DFT results

When orthorhombic Mg2CdSeS2 (Cmc21) (for T = 300 K) is calculated with r²SCAN+rVV10, the ω at 50% κph accumulation (100 nm grains) is 61 cm-1 and the ω at 90% κph accumulation (100 nm grains) is 188 cm-1.

When hexagonal Zn2Sn3O8 (P63mc) (for T = 600 K) is calculated with r²SCAN, the ω at 50% κph accumulation (100 nm grains) is 65 cm-1 and the ω at 90% κph accumulation (100 nm grains) is 205 cm-1.

When double perovskite Ba2ScNbO6 (for T = 300 K) is calculated with r²SCAN, the ω at 50% κph accumulation (100 nm grains) is 154 cm-1 and the ω at 90% κph accumulation (100 nm grains) is 314 cm-1.

We ran r²SCAN+rVV10 on rhombohedral scandium sesquiselenide (R-3m) (for T = 300 K) and found that its ω at 50% κph accumulation (100 nm grains) is 71 cm-1 and its ω at 90% κph accumulation (100 nm grains) is 119 cm-1.

When rhombohedral Mn3PtO8 (R-3m) (for T = 600 K) is calculated with r²SCAN+U+rVV10, the ω at 50% κph accumulation (100 nm grains) is 112 cm-1 and the ω at 90% κph accumulation (100 nm grains) is 311 cm-1.

When orthorhombic dicobalt germanide (Pnma) (for T = 300 K) is calculated with r²SCAN, the ω at 50% κph accumulation (100 nm grains) is 101 cm-1 and the ω at 90% κph accumulation (100 nm grains) is 221 cm-1.

We ran r²SCAN+rVV10 on Sn3IrS8 (C2/m) (at 300 K) and found that its ω at 50% κph accumulation (100 nm grains) is 65 cm-1 and its ω at 90% κph accumulation (100 nm grains) is 117 cm-1.

We ran r²SCAN+U on rhombohedral gadolinium chromium borate (for T = 600 K) and found that its ω at 50% κph accumulation (100 nm grains) is 117 cm-1 and its ω at 90% κph accumulation (100 nm grains) is 306 cm-1.